PBEsol, quasi-harmonic to first order run on ScCo2B2 (I4/mmm) finished: mean linear thermal expansivity at 300 K calculated with the PBEsol functional = 8.3 10⁻⁶/K, average αL (PBEsol, 300–1000 K) = 9.6 10⁻⁶/K, mode-averaged Grüneisen parameter at 300 K calculated with the PBEsol functional = 1.50, αV BT (300 K, PBEsol) = 4.93 MPa/K
PBEsol, quasi-harmonic to first order run on Mn₅O₈ (C2/m, monoclinic) finished: mean linear thermal expansivity at 300 K calculated with the PBEsol functional = 5.6 10⁻⁶/K, average αL (PBEsol, 300–1000 K) = 6.4 10⁻⁶/K, mode-averaged Grüneisen parameter at 300 K calculated with the PBEsol functional = 0.75, αV BT (300 K, PBEsol) = 2.37 MPa/K